First-principles data

CaHg4S3Te2 [R3m]; r2SCAN meta-GGA; density: 6.433 g/cm³; mean distance to the nearest neighbour: 2.659 Å; lattice constant a: 4.383 Å; lattice constant c: 55.57 Å; mean distance from the Ca site to its 4 nearest neighbours: 2.983 Å
InAu2Sb [Pm], -0.75% uniaxial strain along [010]; r2SCAN meta-GGA; longest distance from Sb to its first shell of neighbours: 2.904 Å; mean transverse strain: 0.298 %